First-principles data

hybrid DFT (HSE06) gives the Pd_{Al} defect in YAG (Al5O12Y3) (on the 16a site with 6 O neighbours at a mean 1.92 Å) an emission width at 300 K (hole capture at charge -1) of 0.75 eV. DD-RSH-CAM gives the K_{i} defect in tetragonal O3PbTi [P4mm, #99] (remark: a lower state may be missing; this method missed its lab check on levels) an emission width at 300 K (hole capture at charge 0) of 0.66 eV.